DFT results

OFR2 gives Cs4TaV3N8 (No. 115) (lattice parameters set to Cs4TaNb3N8 values) a mean electron effective mass of 0.29 m_e.
MACE-MPA-0 (machine-learned potential) predicts that InAl2B2As5 (No. 1) (63% unlike-species pairs, P1 ordering) has a volume of 20.4 Å³/atom.